Simulation summary

When the Sn-F pair (SnIn–FO) in InGaZnO4 (#10) (ordered arrangement of the alloy atoms) is calculated with HSE06 (remark: at or just beyond a band edge in HSE06), the (+2/0) defect level above the top of the valence band is 3.20 eV and the (+2/0) defect level below the bottom of the conduction band is -0.21 eV.
We ran r2SCAN+rVV10 with HSE06 band edges on P on Se's site in GaSe (C2/m) (site 4i at 0.34 0 0.32) and found that its (0/−1) defect level above the top of the valence band is 0.48 eV and its (0/−1) defect level below the bottom of the conduction band is 1.68 eV.
When N on O's site in LaTa3O9 (C2/m) (site 8j at 0.01 0.24 0.77) is calculated with HSE06 (remark: further charges may be stable), the (+3/+2) defect level above the top of the valence band is 1.05 eV, the (+3/+2) defect level below the bottom of the conduction band is 2.74 eV, the (+2/0) defect level above the top of the valence band is 1.53 eV, the (+2/0) defect level below the bottom of the conduction band is 2.26 eV, the (0/−1) defect level above the top of the valence band is 1.59 eV and the (0/−1) defect level below the bottom of the conduction band is 2.20 eV.
We ran r2SCAN with HSE06 band edges on a vacancy on the S sublattice (VS) in beta-SrHfS3 (Wyck. 4c, x/a = 0.48, y/b = 0.25, z/c = 0.59) (remark: further charges may be stable) and found that its (+2/+1) defect level above the top of the valence band is 2.31 eV, its (+2/+1) defect level below the bottom of the conduction band is 0.02 eV, its (+1/0) defect level above the top of the valence band is 2.32 eV and its (+1/0) defect level below the bottom of the conduction band is 0.00 eV.
We ran HSE06 on Li on Mg's site in Mg3Se2S (Cc) (site 4a at 0.02 0.42 0.01) (remark: further charges may be stable) and found that its (0/−1) defect level above the top of the valence band is 0.75 eV and its (0/−1) defect level below the bottom of the conduction band is 3.10 eV.
When Ca on Rb's site in RbH2I3O9 (P1) (site 1a at 0.28 0.63 0.3) is calculated with HSE06, the (+1/−1) defect level above the top of the valence band is 3.02 eV and the (+1/−1) defect level below the bottom of the conduction band is 1.83 eV.
We ran r2SCAN+rVV10 with HSE06 band edges on a vacancy on the Sb sublattice (VSb) in orthorhombic BiSbSe3 (#62) (remark: further charges may be stable) and found that its (+1/−3) defect level above the top of the valence band is 0.66 eV and its (+1/−3) defect level below the bottom of the conduction band is 0.68 eV.
When Sb replacing Sn (SbSn) in Cu2CdSnSe2S2 (#42) is calculated with r2SCAN with HSE06 band edges, the (+1/0) defect level above the top of the valence band is 0.65 eV and the (+1/0) defect level below the bottom of the conduction band is 0.21 eV.
When the S-N pair (SO–NO) in beta-Ga2O3 (#12) is calculated with PBE0 (remark: N_O–S_O(+5) may not be converged; the host may rearrange around N_O–S_O(+5)), the (+5/+3) defect level above the top of the valence band is 1.36 eV.
When an O antisite on the F site (O_F) in SrVO2(SeO3)F (#61) is calculated with HSE06, the (+1/−1) defect level above the top of the valence band is 2.09 eV and the (+1/−1) defect level below the bottom of the conduction band is 2.39 eV.
We ran r2SCAN with HSE06 band edges on Tm replacing Ca (TmCa) in gittinsite (CaZrSi2O7) (remark: further charges may be stable; 4f levels left out) and found that its (+1/0) defect level above the top of the valence band is 5.10 eV and its (+1/0) defect level below the bottom of the conduction band is 1.50 eV.
We ran r2SCAN with HSE06 band edges on a vacancy on the N sublattice (VN) in Hf3O3N2 (#63) (remark: further charges may be stable) and found that its (0/−1) defect level above the top of the valence band is 3.96 eV, its (0/−1) defect level below the bottom of the conduction band is 0.62 eV, its (−1/−2) defect level above the top of the valence band is 4.26 eV, its (−1/−2) defect level below the bottom of the conduction band is 0.31 eV, its (−2/−3) defect level above the top of the valence band is 4.50 eV and its (−2/−3) defect level below the bottom of the conduction band is 0.08 eV.
When the O self-interstitial (O_i) in Li4UO5 (#87) is calculated with HSE06, the (+2/+1) defect level above the top of the valence band is 0.27 eV, the (+2/+1) defect level below the bottom of the conduction band is 3.76 eV, the (+1/0) defect level above the top of the valence band is 0.65 eV, the (+1/0) defect level below the bottom of the conduction band is 3.38 eV, the (0/−2) defect level above the top of the valence band is 3.19 eV and the (0/−2) defect level below the bottom of the conduction band is 0.84 eV.
When Mo replacing vanadium (Mo_V) in CaZrV2O8 (#119) (on the 2b lattice site at 0, 0, 0.5) is calculated with r2SCAN with HSE06 band edges (remark: further charges may be stable), the (+1/0) defect level above the top of the valence band is 3.54 eV and the (+1/0) defect level below the bottom of the conduction band is 0.44 eV.
When N replacing O (NO) in langasite-type La3Ga5SnO14 (Wyckoff position 6g (0.08, 0.23, 0.76)) is calculated with HSE06 (remark: By its imaginary polar vibration the perfect crystal would distort at 0 K, and these numbers are for the undistorted form), the (+3/+2) defect level above the top of the valence band is 1.24 eV, the (+3/+2) defect level below the bottom of the conduction band is 3.93 eV, the (0/−1) defect level above the top of the valence band is 2.36 eV and the (0/−1) defect level below the bottom of the conduction band is 2.82 eV.
When a H interstitial defect (H_i) in Ga3AlO6 (#2) is calculated with r2SCAN with HSE06 band edges, the (+1/−1) defect level above the top of the valence band is 4.15 eV and the (+1/−1) defect level below the bottom of the conduction band is 0.48 eV.
We ran DD-RSH-CAM on a vacancy on the O sublattice (VO) in BaAl2O4 (#182) (2c site (1/3, 2/3, 0.25)) (remark: further charges may be stable; The perfect crystal gains by a distortion that a defect or a carrier set off in another calculation, so it is probably unstable at 0 K, and these numbers are for the undistorted form) and found that its (+2/+1) defect level above the top of the valence band is 4.34 eV, its (+2/+1) defect level below the bottom of the conduction band is 3.48 eV, its (+1/0) defect level above the top of the valence band is 4.78 eV and its (+1/0) defect level below the bottom of the conduction band is 3.04 eV.
When S replacing F (SF) in MgGaF5 (#20) (site 4a: 0.66 0 0) is calculated with r2SCAN with HSE06 band edges (remark: further charges may be stable), the (0/−1) defect level above the top of the valence band is 5.30 eV and the (0/−1) defect level below the bottom of the conduction band is 3.04 eV.
When Si on N's site in β-Si3N4 (P63/m) (site 2c at 1/3 2/3 0.25) is calculated with DD-RSH-CAM (remark: further charges may be stable), the (0/−1) defect level above the top of the valence band is 4.92 eV and the (0/−1) defect level below the bottom of the conduction band is 2.00 eV.
When a vacancy on the F sublattice (VF) in cubic KY3F10 (site multiplicity 48, Wyckoff letter h, frac. coords 0 0.17 0.17) is calculated with r2SCAN with HSE06 band edges (remark: further charges may be stable), the (+1/0) defect level above the top of the valence band is 7.33 eV, the (+1/0) defect level below the bottom of the conduction band is 1.83 eV, the (0/−1) defect level above the top of the valence band is 8.13 eV and the (0/−1) defect level below the bottom of the conduction band is 1.04 eV.
We ran DD-RSH-CAM on a H interstitial defect (H_i) in MgZnSe2 (#26) and found that its (+1/−1) defect level above the top of the valence band is 2.36 eV and its (+1/−1) defect level below the bottom of the conduction band is 1.44 eV.
We ran r2SCAN with HSE06 band edges on Ge replacing Sb (GeSb) in marcasite-type RuSb2 (remark: further charges may be stable) and found that its (+1/−1) defect level above the top of the valence band is 0.16 eV and its (+1/−1) defect level below the bottom of the conduction band is 0.33 eV.
When a vacancy on the O sublattice (VO) in BaBi2B4O10 (#14) (Wyck. 4e, frac. coords [0.44, 0.12, 0.41]) is calculated with HSE06 (remark: further charges may be stable), the (+2/+1) defect level above the top of the valence band is 2.65 eV, the (+2/+1) defect level below the bottom of the conduction band is 2.05 eV, the (+1/0) defect level above the top of the valence band is 2.74 eV and the (+1/0) defect level below the bottom of the conduction band is 1.96 eV.
When O on N's site next to a vacancy of Al in wurtzite AlN (P63mc) is calculated with PBE0, the (+1/0) defect level above the top of the valence band is 1.57 eV, the (0/−1) defect level above the top of the valence band is 2.32 eV and the (−1/−2) defect level above the top of the valence band is 2.80 eV.
When interstitial H in tetragonal zircon BiVO4 (I41/amd) is calculated with HSE06 (remark: further charges may be stable), the (+1/0) defect level above the top of the valence band is 2.59 eV and the (+1/0) defect level below the bottom of the conduction band is 1.15 eV.
When the C-Mg pair (C_i–Mg_Si) in 4H-SiC is calculated with r2SCAN (remark: Mg_Si–C_i(+2) can rearrange into a lower defect; Mg_Si–C_i can rearrange into a lower defect), the (+2/+1) defect level above the top of the valence band is 0.56 eV.
We ran HSE06 on Al replacing Ti (AlTi) in TiSiO4 (#216) (remark: further charges may be stable) and found that its (0/−1) defect level above the top of the valence band is 1.06 eV and its (0/−1) defect level below the bottom of the conduction band is 4.79 eV.
When a Se antisite on the Cd site (SeCd) in Cd4Te3Se (#215) is calculated with DD-RSH-CAM, the (+2/+1) defect level above the top of the valence band is 0.10 eV, the (+2/+1) defect level below the bottom of the conduction band is 1.74 eV, the (+1/0) defect level above the top of the valence band is 0.36 eV, the (+1/0) defect level below the bottom of the conduction band is 1.48 eV, the (0/−2) defect level above the top of the valence band is 1.66 eV and the (0/−2) defect level below the bottom of the conduction band is 0.18 eV.
When N replacing S (NS) in stannite-type CuZn2GaS4 is calculated with r2SCAN with HSE06 band edges (remark: further charges may be stable), the (0/−1) defect level above the top of the valence band is 0.66 eV and the (0/−1) defect level below the bottom of the conduction band is 1.97 eV.
We ran r2SCAN on the H-vacancy pair (H_i–V_Se) in 2H-WSe2 and found that its (+1/0) defect level above the top of the valence band is 0.28 eV and its (0/−1) defect level above the top of the valence band is 0.81 eV.
We ran HSE06 on a vacancy on the S sublattice (VS) in Sc2SeS2 (#71) (remark: further charges may be stable) and found that its (+2/+1) defect level above the top of the valence band is 1.69 eV, its (+2/+1) defect level below the bottom of the conduction band is 0.44 eV, its (+1/0) defect level above the top of the valence band is 2.07 eV and its (+1/0) defect level below the bottom of the conduction band is 0.06 eV.
We ran HSE06 on F on Te's site in La2MgZnTe5 (Cmc21) (site 4a at 0 0.29 0.02) (remark: further charges may be stable) and found that its (+1/0) defect level above the top of the valence band is 1.34 eV and its (+1/0) defect level below the bottom of the conduction band is 0.04 eV.